First-principles data

Tl3SrBa2S3Cl3 [Cm] by LDA -> E_f -1.81 eV/atom
KAg2VO4 [I-42m] by GGA-PBEsol -> V/N 14.8 Å³/atom
Mg3CaSe4 [Pm-3m] by LDA -> hole eff. mass (directional harmonic avg.) 0.313 m₀, highest Γ-point phonon frequency of the simulation cell 268.0 cm-1
TaRbSe2 [P-6m2] by WC -> E_f -0.92 eV/atom
Zr2TiS3Se3 [P3m1] by GLLB-SC -> electron effective mass 0.93 m₀
YGaCO [P63mc] by HSE06 -> calculated VBM–CBM gap 2.49 eV
As4Se3Te3 [Cm], (100) in-plane biaxial strain of -1% by M08-SO -> calculated smallest direct gap 2.453 eV
V3TiC2P2 [P3m1] by MACE-MPA-0 (machine-learned potential) -> modulus of rigidity (Hill average) 136.9 GPa, VRH Young's modulus 342.0 GPa, C11 383.7 GPa, C12 123.8 GPa, C13 169.8 GPa, C33 345.7 GPa
Ge5C3 [Cm], (001) in-plane biaxial strain of -1% by PET-OMat-S (machine-learned potential) (remark: without LO-TO splitting) -> highest Γ-point phonon frequency 957 cm-1
Mn4PtCo3 [Im-3m] by optB88-vdW (remark: doubtful: it includes the strain energy of another functional's geometry) -> E_f -0.06 eV/atom
GaAgRhCa2 [Imm2], at the lattice parameters of Ca2RhCuGa by GGA-PBEsol (remark: without LO-TO splitting) -> highest Γ-point phonon frequency 272 cm-1
CuAgCoTi [F-43m] by MACE-MPA-0 (machine-learned potential) (remark: without LO-TO splitting) -> highest Γ-point phonon frequency 217 cm-1
PdO2 [R-3m] by optPBE-vdW -> electron effective mass 0.88 m₀
ZnHg5Se2Te4 [P3m1] by HSE06 (remark: doubtful: it includes the strain energy of another functional's geometry) -> E_f -0.33 eV/atom
PdTaS2 [P-6m2], at the lattice parameters of VPdS2 by LDA+SOC -> electronic density of states near the Fermi level (within about 0.2 eV) 0.379 states/eV per atom, average electron speed at the Fermi level 4.557 10⁵ m/s
Sc4Zr2Al2ON [I4/mmm] by HSE06 (remark: without LO-TO splitting) -> highest Γ-point phonon frequency 562 cm-1
AlBAs2 [P-4m2] by PET-OMat-S (machine-learned potential) (remark: without LO-TO splitting) -> highest Γ-point phonon frequency 619 cm-1
In2Pd [I4/mcm] by vdW-DF3-opt2 -> V/N 20.6 Å³/atom
Sc3RuGaAl2Ge2 [Amm2] by GGA-PBEsol -> E_f -0.79 eV/atom
PbBa2SiSe6 [C2] by HSE06 -> E_f -1.10 eV/atom
Co3Fe6SiGe2 [C2/m] by PET-OMat-S (machine-learned potential) -> E_f -0.15 eV/atom
alpha′-InAg3 [Pm-3m], under +1.12% shear between [001] and [110] by GGA-PBEsol (remark: without LO-TO splitting) -> highest Γ-point phonon frequency 158 cm-1
Sn5SiP6 [Cm] by rVV10 -> E_f 0.03 eV/atom
NiO2F [C222_1] by r²SCAN -> length of lattice vector b 6.100 angstrom, c lattice constant 4.681 angstrom, volumetric mass density 4.880 g/cm^3, mean NN distance 1.601 angstrom